Compound & Space group & Case & Functional & Remark & Isotropic ¹H hyperfine coupling a [MHz] & Axial ¹H hyperfine coupling b (A∥ = a + 2b) [MHz] & Net spin on the atom (in its Voronoi cell) [electrons] \\
\hline
4H-SiC & P63mc & interstitial H, 4H polytype, charge 0, spin 1/2, about C3v symmetry, nucleus: H with 3 Si at 1.94 Å and 3 C at 2.09 to 2.10 Å, part of the defect and with the most spin & DD-PBE0 on HSE06 geometries & this charge is never the stable one & 1013 & 0.07 & 0.463 \\